Within r2SCAN on r2SCAN+rVV10 geometries, an Al atom (in CH3AlCl; bonded to C and Cl, and to 2 O of the surface) of the adsorbed product of the step O-H* + AlMe2Cl → O-AlMeCl* + CH4 on hydroxylated hexagonal La2O3(0001) surface at a coverage of 10.0 OH nm⁻² (adsorbed at an areal density of 0.83/nm²) (remark: one of several forms of this termination; the surface is metastable, as it has a lower form; the product may have lower forms) is found to have an atoms-in-molecules (AIM) charge on Al in the ground state of 2.39 e.
Within r2SCAN, InGaZnO4:Sc (R3m) at a doping concentration of 7.7×10²⁰ cm⁻³ (6.25% of Zn replaced) (Ga and Zn ordered into separate layers, periodic impurities in the neutral charge state, lattice vectors from r2SCAN before doping, SOC off) (remark: the same calculation in HSE06 missed its lab check) is found to have a Fermi level position with respect to the valence band edge (EF − Ev) of 2.805 eV, an increase in the optical gap ΔEg,opt of 1.064 eV, an electron conductivity effective mass of 0.396 m_0 and a bare plasma frequency ωp of 1.63 eV.